| Compound | Space group | System | Method | Remark | Result |
|---|---|---|---|---|---|
| niobium | Im-3m | Sc impurity | r2SCAN | this method missed its lab check on differences between solutes | equilibrium Ea for diffusion via vacancies, from the ground-state site 2.96 eV |
| single Ga atom adsorbed on clean TiN(100) | - | - | rev-vdW-DF2 | the same calculation in r2SCAN+rVV10 missed its lab check on barriers; the program warned about an electronic state | adatom migration barrier for hopping in the most favourable direction 0.299 eV |
| Al3 In1 P4 | P-43m | point defect Be_In, ordered alloy, at the chemical-potential limit that minimizes the defect formation energy, μ_Be = -0.23 eV and μ_In = -0.27 eV referenced to the elements | r2SCAN with HSE06 band edges + a hydrogenic model with r2SCAN's band mass | not checked against measurements | defect formation energy ΔHD,q (q = 0, EF = EV) 1.36 eV |
| the reaction C2H6* → C2H5* + H* on Si/Ti-terminated C54-TiSi2(131) (axes a < b < c) | - | - | r2SCAN+rVV10//rev-vdW-DF2 | the same calculation in rev-vdW-DF2 missed its lab check; the barrier may be too low, as DFT didn't follow the whole path | barrier height from the adsorbed reactant to the transition state 0.93 eV; energy of the activated complex relative to the reactant in the gas phase 0.28 eV |